Q: What does HSE06 give for the N_C–Si_C complex in 4H-silicon carbide (space group P63mc) (4H polytype, charge 0, spin 1/2, on the hexagonal site of C and the quasi-cubic site of C, about Cs symmetry, nucleus: C with 4 Si at 1.87 to 1.91 Å, 3.53 Å from the atom with the most spin, mean of 2 alike) (remark: this charge is never the stable one)?
A: The ¹³C hyperfine A-tensor eigenvalue closest to zero is 19.2 MHz, the middle principal component of the carbon-13 HFC tensor (ordered by magnitude) is 19.6 MHz, the A(¹³C) principal value (largest in magnitude) is 20.1 MHz and the core-polarization contribution to the ¹³C isotropic hyperfine coupling constant is 0.81 MHz.